compound	symmetry	theory	result
LiMg2Pt2P2	P-4m2	r2SCAN	density 7.80 g/cm³; energy above competing phases 212 meV/atom; cohesive energy 3.96 eV/atom; states at Fermi level 0.20 per eV per atom
ScMo2	Fd-3m, no. 227	r2SCAN	density 7.24 g/cm³; energy above competing phases 22 meV/atom; cohesive energy 5.07 eV/atom; states at Fermi level 1.01 per eV per atom
Ca7NiGe	P-6m2, no. 187	r2SCAN	density 2.07 g/cm³; cohesive energy 2.76 eV/atom
Ti2NbO4	I4/mmm, no. 139	PBEsol	density 5.92 g/cm³; states at Fermi level 0.48 per eV per atom